DFT results

trigonal CsAu3S2 (space group P-3m1, trigonal) by HSE06@PBE => calculated minimum vertical band gap 2.895 eV
alpha-MgH2 (space group P42/mnm), +1% uniaxial strain along [110] by PBE0 => calculated minimum vertical band gap 6.473 eV
trigonal InAlN2 (space group P3m1, trigonal), +1.6% biaxial strain in the (0001) plane, other dimensions held by WC => calculated minimum vertical band gap 0.891 eV; vs experiment: Al0.5In0.5N (alloy, wurtzite, P63mc): optical gap = 2.56 eV (film, sputtered on sapphire, degenerate n-type 10^20-10^21 cm-3, Burstein-Moss shifted)
tetragonal InGa3P4 (space group P-4m2, tetragonal) by HSE => calculated minimum vertical band gap 2.232 eV